First-principles data

DFT (LDA) gives LaLu3N4 (Pm-3m) an average volume per atom of 14.0 Å3/atom.
DFT-PBE predicts that h-ZrRuP (P-62m) has an average volume per atom of 15.4 Å3/atom.